First-principles data

a-In-Zn-O (cation ratio In:Zn = 1:3), O atom (bonded to 4 Zn; 3.00 Å from the defect) at interstitial H (charge -1; as H on metal; nearest metals Zn at 1.6 Å, Zn at 2.4 Å, Zn at 2.4 Å, Zn at 2.7 Å and Zn at 3.2 Å) by DFT-r2SCAN (remark: such values missed their lab check; a learned potential made the glass; usually not the lowest form at this charge; includes a lasting rearrangement of the glass) → ¹⁷O quadrupolar coupling constant C_Q -1.24 MHz, asymmetry η_Q of the quadrupole coupling tensor 0.85
a-In-Zn-O (cation ratio In:Zn = 5:1), O atom (bonded to 3 In and 1 Zn at 2.05 to 2.34 Å), quenched sample no. 5, free of defects by DFT-r2SCAN (remark: such values missed their lab check; a learned potential made the glass) → ¹⁷O quadrupolar coupling constant C_Q 3.52 MHz, asymmetry η_Q of the quadrupole coupling tensor 0.83
a-In-Ga-O (cation ratio In:Ga = 1:5), O atom (bonded to 3 Ga; 2.98 Å from the defect) at an O vacancy (charge 0; the missing O was bonded to 3 Ga; nearest metals Ga at 1.5 Å, Ga at 1.6 Å, Ga at 2.3 Å, In at 3.5 Å and Ga at 3.7 Å) by DFT-r2SCAN (remark: such values missed their lab check; a learned potential made the glass) → ¹⁷O quadrupolar coupling constant C_Q 5.80 MHz, asymmetry η_Q of the quadrupole coupling tensor 0.64
amorphous InGaZnO_x (In/Ga/Zn molar ratio 3/2/1), O atom (bonded to 1 In and 2 Ga; 2.81 Å from the defect) at an O vacancy holding one H (charge +1; as H on metal; the missing O was bonded to 2 In and 1 Ga; nearest metals In at 1.9 Å, In at 2.1 Å, Ga at 2.7 Å, Ga at 3.1 Å and Ga at 3.4 Å) by HSE06 on r²SCAN geometries (remark: such values missed their lab check; a learned potential made the glass) → ¹⁷O quadrupolar coupling constant C_Q 6.18 MHz
a-In-Zn-O (cation ratio In:Zn = 1:5), O atom (bonded to 2 In and 2 Zn; 3.34 Å from the defect) at interstitial H (charge +1; as a hydroxyl; nearest metals Zn at 2.2 Å, Zn at 2.4 Å, Zn at 2.5 Å, Zn at 2.6 Å and Zn at 3.0 Å) by HSE06 on r²SCAN geometries (remark: such values missed their lab check; a learned potential made the glass; includes a lasting rearrangement of the glass) → ¹⁷O quadrupolar coupling constant C_Q -2.48 MHz
a-In-Ga-O (cation ratio In:Ga = 3:1), O atom (bonded to 2 In and 1 Ga at 1.85 to 2.22 Å), quenched sample no. 5, free of defects by DFT-r2SCAN (remark: such values missed their lab check; a learned potential made the glass) → ¹⁷O quadrupolar coupling constant C_Q 5.63 MHz, asymmetry η_Q of the quadrupole coupling tensor 0.53
a-InGaZnO4 (cooling rate 270 K/ps), O atom (bonded to 1 In, 1 Ga and 1 Zn; 3.95 Å from the defect) at an O vacancy (charge +2; the missing O was bonded to 1 In, 1 Ga and 1 Zn; nearest metals Zn at 1.9 Å, In at 2.2 Å, Zn at 2.5 Å, Ga at 3.1 Å and Zn at 3.4 Å) by DFT-r2SCAN (remark: such values missed their lab check; a learned potential made the glass; includes a lasting rearrangement of the glass) → ¹⁷O quadrupolar coupling constant C_Q 5.13 MHz, asymmetry η_Q of the quadrupole coupling tensor 0.34
a-Ga-Zn-O (cation ratio Ga:Zn = 2:1), O atom (bonded to 3 Ga; 3.32 Å from the defect) at an O vacancy holding one H (charge -1; as H on metal; the missing O was bonded to 3 Ga; nearest metals Ga at 1.5 Å, Ga at 2.0 Å, Zn at 2.7 Å, Ga at 2.8 Å and Zn at 3.4 Å) by DFT-r2SCAN (remark: such values missed their lab check; a learned potential made the glass; metals trap two of the electrons) → ¹⁷O quadrupolar coupling constant C_Q 3.76 MHz, asymmetry η_Q of the quadrupole coupling tensor 0.11
a-Ga-Zn-O (cation ratio Ga:Zn = 1:1), O atom (bonded to 2 Ga and 1 Zn; 2.03 Å from the defect) at an O vacancy holding one H (charge +1; as H on metal; the missing O was bonded to 2 Ga and 1 Zn; nearest metals Ga at 1.8 Å, Ga at 1.9 Å, Zn at 2.6 Å, Zn at 2.9 Å and Ga at 3.3 Å) by LAK on r²SCAN geometries (remark: such values missed their lab check; a learned potential made the glass) → ¹⁷O quadrupolar coupling constant C_Q 4.75 MHz
amorphous InGaZnO_x (In/Ga/Zn molar ratio 2/1/2), O atom (bonded to 1 In, 1 Ga and 1 Zn; 3.43 Å from the defect) at interstitial H (charge -1; as H on metal; nearest metals In at 1.8 Å, In at 2.2 Å, Ga at 2.7 Å, Zn at 2.8 Å and Ga at 2.9 Å) by LAK on r²SCAN geometries (remark: such values missed their lab check; a learned potential made the glass; usually not the lowest form at this charge) → ¹⁷O quadrupolar coupling constant C_Q 3.34 MHz
a-In-Ga-O (cation ratio In:Ga = 2:1), O atom (bonded to 1 In and 2 Ga at 1.89 to 2.03 Å), quenched sample no. 7, free of defects by DFT-r2SCAN (remark: such values missed their lab check; a learned potential made the glass; the sign means little, as η is near 1) → ¹⁷O quadrupolar coupling constant C_Q 4.32 MHz, asymmetry η_Q of the quadrupole coupling tensor 0.92
a-Ga-Zn-O (cation ratio Ga:Zn = 5:1), O atom (bonded to 3 Ga; 3.14 Å from the defect) at an O vacancy (charge 0; the missing O was bonded to 1 Ga and 2 Zn; nearest metals Ga at 1.5 Å, Zn at 1.6 Å, Zn at 2.5 Å, Ga at 3.2 Å and Ga at 3.5 Å) by LAK on r²SCAN geometries (remark: such values missed their lab check; a learned potential made the glass) → ¹⁷O quadrupolar coupling constant C_Q 5.57 MHz
amorphous In-Ga oxide (In:Ga = 1:2), O atom (bonded to 1 In and 2 Ga; to 2 In and 2 Ga without the defect; 1.89 Å from the defect) at interstitial H (charge -1; as a hydroxyl; nearest metals Ga at 2.3 Å, Ga at 2.4 Å, Ga at 2.6 Å, Ga at 3.0 Å and In at 3.3 Å) by DFT-r2SCAN (remark: such values missed their lab check; a learned potential made the glass; metals trap two of the electrons, and in HSE06 such forms are almost never as stable as charge +1) → ¹⁷O quadrupolar coupling constant C_Q 5.30 MHz, asymmetry η_Q of the quadrupole coupling tensor 0.58
a-Ga-Zn-O (cation ratio Ga:Zn = 1:5), O atom (bonded to 1 Ga and 2 Zn; 3.06 Å from the defect) at an O vacancy with one H 2.4 Å away (charge -1; as H on metal; the missing O was bonded to 4 Zn; the metals nearest to the vacant site are Zn at 1.6 Å, Zn at 1.6 Å, Zn at 1.8 Å, Zn at 2.3 Å and Zn at 3.2 Å) by DFT-r2SCAN (remark: such values missed their lab check; a learned potential made the glass; the structure isn't a minimum in HSE06; it may ionize in a larger cell; metals trap two of the electrons, and in HSE06 such forms are almost never as stable as charge +1) → ¹⁷O quadrupolar coupling constant C_Q 4.73 MHz, asymmetry η_Q of the quadrupole coupling tensor 0.22
amorphous InGaZnO_x (In/Ga/Zn molar ratio 1/4/1), O atom (bonded to 3 Ga; 2.78 Å from the defect) at interstitial H (charge -1; as H on metal; nearest metals Ga at 1.7 Å, Zn at 1.9 Å, Ga at 2.5 Å, Ga at 2.6 Å and Ga at 3.2 Å) by DFT-r2SCAN (remark: such values missed their lab check; a learned potential made the glass; usually not the lowest form at this charge; the sign means little, as η is near 1) → ¹⁷O quadrupolar coupling constant C_Q 4.54 MHz, asymmetry η_Q of the quadrupole coupling tensor 0.91
amorphous Ga-Zn oxide (Ga:Zn = 1:2), O atom (bonded to 1 Ga and 3 Zn; 3.93 Å from the defect) at interstitial H (charge -1; as H on metal; nearest metals Zn at 1.6 Å, Zn at 1.6 Å, Ga at 3.0 Å, Zn at 3.5 Å and Zn at 3.6 Å) by HSE06 on r²SCAN geometries (remark: such values missed their lab check; a learned potential made the glass; usually not the lowest form at this charge; includes a lasting rearrangement of the glass) → ¹⁷O quadrupolar coupling constant C_Q -1.78 MHz
amorphous In-Zn oxide (In:Zn = 1:1), O atom (bonded to 1 In and 3 Zn at 1.96 to 2.14 Å), defect-free, quenched sample 5 by HSE06 on r²SCAN geometries (remark: such values missed their lab check; a learned potential made the glass) → ¹⁷O quadrupolar coupling constant C_Q -1.93 MHz
a-In-Zn-O (cation ratio In:Zn = 2:1), O atom (bonded to 4 In; 2.66 Å from the defect) at an O vacancy holding one H (charge +1; as H on metal; the missing O was bonded to 3 In; nearest metals In at 2.1 Å, In at 2.2 Å, In at 2.5 Å, Zn at 3.1 Å and Zn at 3.1 Å) by LAK on r²SCAN geometries (remark: such values missed their lab check; a learned potential made the glass) → ¹⁷O quadrupolar coupling constant C_Q 1.22 MHz
amorphous In2O3 (a-In2O3), O atom (of a hydroxyl; neighbours In at 2.23 Å (which has 7 O), In at 2.24 Å (6 O), In at 2.52 Å (5 O); H at 0.967 Å; 0.97 Å from the defect) at interstitial H (charge -1; as a hydroxyl; nearest metals In at 2.5 Å, In at 2.7 Å, In at 2.9 Å, In at 2.9 Å and In at 3.1 Å) by LAK on r²SCAN geometries (remark: such values missed their lab check; a learned potential made the glass; the structure isn't a minimum in HSE06; it may ionize in a larger cell; metals trap two of the electrons, and in HSE06 such forms are almost never as stable as charge +1) → ¹⁷O quadrupolar coupling constant C_Q -7.26 MHz, asymmetry η_Q of the quadrupole coupling tensor 0.41
amorphous InGaZnO_x (In/Ga/Zn molar ratio 2/1/3), O atom (bonded to 2 In and 1 Zn at 1.98 to 2.15 Å), quenched sample no. 4, free of defects by DFT-r2SCAN (remark: such values missed their lab check; a learned potential made the glass) → ¹⁷O quadrupolar coupling constant C_Q -3.57 MHz, asymmetry η_Q of the quadrupole coupling tensor 0.32
amorphous Ga2O3 (a-Ga2O3), O atom (bonded to 3 Ga; 2.82 Å from the defect) at an O vacancy holding one H (charge +1; as H on metal; the missing O was bonded to 3 Ga; nearest metals Ga at 1.7 Å, Ga at 1.9 Å, Ga at 2.8 Å, Ga at 2.9 Å and Ga at 3.2 Å) by HSE06 on r²SCAN geometries (remark: such values missed their lab check; a learned potential made the glass) → ¹⁷O quadrupolar coupling constant C_Q 4.24 MHz
amorphous InGaZnO_x (In/Ga/Zn molar ratio 5/1/6), O atom (bonded to 2 In and 2 Zn; 2.52 Å from the defect) at an O vacancy holding one H (charge -1; as H on metal; the missing O was bonded to 2 In and 2 Zn; nearest metals Zn at 1.8 Å, In at 1.9 Å, In at 1.9 Å, Zn at 2.5 Å and Zn at 3.1 Å) by DFT-r2SCAN (remark: such values missed their lab check; a learned potential made the glass; the structure isn't a minimum in HSE06; metals trap two of the electrons, and in HSE06 such forms are almost never as stable as charge +1) → ¹⁷O quadrupolar coupling constant C_Q 1.50 MHz, asymmetry η_Q of the quadrupole coupling tensor 0.24
a-In-Zn-O (cation ratio In:Zn = 1:2), O atom (bonded to 1 In and 3 Zn; 3.33 Å from the defect) at an O vacancy (charge 0; the missing O was bonded to 3 In and 2 Zn; nearest metals Zn at 1.6 Å, In at 1.9 Å, In at 2.4 Å, Zn at 2.4 Å and In at 2.7 Å) by LAK on r²SCAN geometries (remark: such values missed their lab check; a learned potential made the glass; includes a lasting rearrangement of the glass) → ¹⁷O quadrupolar coupling constant C_Q -1.04 MHz
amorphous InGaZnO_x (In/Ga/Zn molar ratio 10/1/1), O atom (bonded to 3 In at 2.01 to 2.11 Å), quenched sample no. 7, free of defects by DFT-r2SCAN (remark: such values missed their lab check; a learned potential made the glass) → ¹⁷O quadrupolar coupling constant C_Q -2.08 MHz, asymmetry η_Q of the quadrupole coupling tensor 0.71